Fe₃NiAl₄(102) (space group No. 123) was studied in r²SCAN, where its electron work function equals 4.26 eV. Hf₅Pt₂In₄(210) (space group No. 62) was studied in r²SCAN, where its electron work function equals 4.24 eV. Sc₃Zr₂Bi₃(0001) (space group No. 193) was studied in r2SCAN+rVV10, where its electron work function equals 3.17 eV. Within r²SCAN, La₃InTh₂N₄(101̄8) (space group No. 194) is found to have an electron work function of 2.51 eV.